H/Si(001)-(2×1), H-covered everywhere but the reaction site, reaction SiHCl(g) → SiHCl* (addition to dangling bonds; the Si atom bridges the two sites) at the two atoms of one dimer (bare Si and bare Si), 2.36 nm² surface cell
functional: r²SCAN+rVV10
remark: not checked against measurements
reaction energy from separated reactants to product: -3.39 eV

clean Ru(0001) surface, reaction Ru(acac)2(CO)2 → C12H13O6Ru* + H* (by C-H scission; Ru(acac)2(CO)2 = bis(acetylacetonato)dicarbonylruthenium), 1.57 nm² supercell
functional: optB88-vdW//r²SCAN+rVV10
remark: not checked against measurements
reaction energy with the products still adsorbed and the surface annealed, referenced to the separated reactants: -3.37 eV

clean Ta(110) surface, reaction BuSH → SBu* + H* (by S-H scission; BuSH = butanethiol), 1.23 nm² supercell
functional: rev-vdW-DF2//r²SCAN+rVV10
remark: not checked against measurements
reaction energy with the products still adsorbed and the surface annealed, referenced to the separated reactants: -4.18 eV

surface reaction Ti(cyclo[CCHCHCHCHCH])(C₆H₆)(ads) → Ti(C₆H₆)(ads) + cyclo[CCHCHCHCHCH](ads) on Al₃Ti(110) (Al termination)
functional: optB88-vdW//rev-vdW-DF2
remark: this method puts whole depositions too far uphill
reaction energy for separately adsorbed reactants and products: -0.33 eV

amorphous MoO3 with 4.1 OH per nm² (a model of molybdenum's native oxide), reaction O-H* + MoO2(acac)2 → O-MoO(OH)(acac)2* (MoO2(acac)2 = bis(acetylacetonato)dioxomolybdenum), 1.46 nm² cell
functional: rev-vdW-DF2//r²SCAN+rVV10
remark: not checked against measurements; one patch of a glass that a learned potential made
energy of the adsorbed products relative to the separated reactants: -0.50 eV

AlH₂(N(CH₃)₂)(a) → AlH(N(CH₃)₂)(a) + H(a) on RuAl (100) with Al termination
functional: rev-vdW-DF2
remark: this method puts whole depositions too far uphill
reaction energy for separately adsorbed reactants and products: 0.51 eV

the reaction MoO2(NH3)Cl2* → MoO2(HCl)(NH2)Cl* on Mo/N-terminated β-Mo2N(001)
functional: r²SCAN+rVV10//rev-vdW-DF2
remark: this method puts whole depositions too far uphill
reaction energy for separately adsorbed reactants and products: 1.36 eV

Re(0001) with 3.8×10¹⁴ Br/cm² on its terrace, etch step *ReBr + *Br → ReBr2(g) (the Re is an adatom, and takes Br from the terrace), 1.05 nm² surface cell
functional: rev-vdW-DF2//r²SCAN+rVV10
remark: not checked against measurements; the open-shell product is less sure
E_rxn to the isolated products: 6.36 eV
energy to desorb the gaseous product: 6.00 eV
energy to desorb the gaseous product from its lowest-energy adsorbed form found: 6.45 eV

4H-SiC(0001) with single-bilayer steps and hydrogen passivation everywhere but the reaction site, reaction N2(g) → N2* (addition to dangling bonds; one N atom bonds to each site) at an atom of a step's edge and the lower terrace's nearest (bare C and bare Si), 2.62 nm² surface cell
functional: r²SCAN+rVV10
remark: not checked against measurements
reaction energy from separated reactants to product: -0.44 eV

reaction Mo((CH3)3CN)2(N(CH3)2)* → Mo((CH3)3CN)(N(CH3)2)* + (CH3)3CN* on Si-terminated Mo3Si(110)
functional: RPBE//rev-vdW-DF2
remark: this method puts whole depositions too far uphill
reaction energy for separately adsorbed reactants and products: -0.49 eV

the reaction Ta(NH3)Cl4* → Ta(NH2)Cl4* + H* on N-terminated ε-TaN(10-11)
functional: RPBE//rev-vdW-DF2
remark: this method puts whole depositions too far uphill; a bond is so stretched that an adsorbate may be little more than its pieces
reaction energy for separately adsorbed reactants and products: -0.60 eV

amorphous SiO₂ with 4.1 OH/nm², reaction O-[C3H9Si]* + Hf(MeCp)2Me(OMe) → O-Hf(MeCp)2(OMe)* + [C3H9Si]Me (Hf(MeCp)2Me(OMe) = methoxo(methyl)bis(methylcyclopentadienyl)hafnium) at a full inhibitor layer of (dimethylamino)trimethylsilane (bound by SiMe3(NMe2) + H* → SiC3H9* + C2H7N; 2.8 per nm²), less one molecule per cell,, 1.45 nm² supercell
functional: ωB97M-V//r²SCAN+rVV10
remark: not checked against measurements; one patch of a glass that a learned potential made; the separated products may be too high; the slab has a lower form
overall reaction energy, separated reactants to separated products: -0.45 eV

a-SiC:H with 42 at.% H (modeled as Si₄₀C₄₄H₆₀), reaction Si-Si + NH3 → Si-NH2 + H-Si of one molecule with one Si-Si bond, single site chosen for a low-energy TS: bond length 2.47 Å, Si under attack bound to 3 C and 1 Si, departing Si bound to 3 C and 1 Si with angles of 101°, 110° and 119° to that bond
functional: r²SCAN+rVV10
remark: this method missed its lab check on reaction energies; the glass is a bond-switching model
ΔE_rxn (vs. free molecule + empty glass, negative = favourable): 0.12 eV

oxygen loss from adsorbed MoOCl₂ (MoOCl₂* → MoCl₂* + O*) on the Mo/Si-terminated (110) slab of tetragonal MoSi₂
functional: RPBE//rev-vdW-DF2
remark: this method puts whole depositions too far uphill
reaction energy for separately adsorbed reactants and products: 0.00 eV

Al(CH₃)Cl* dissociation into AlCl* and CH₃* on Co(0001)
functional: RPBE//rev-vdW-DF2
remark: this method puts whole depositions too far uphill
reaction energy for separately adsorbed reactants and products: -0.03 eV

step with initial state cyclo[CCCH(O)CHCHCH]* and final state CHCHCHCCCHO* on Rh (211)
functional: optB88-vdW//rev-vdW-DF2
remark: not checked against measurements
reaction energy for separately adsorbed reactants and products: -0.18 eV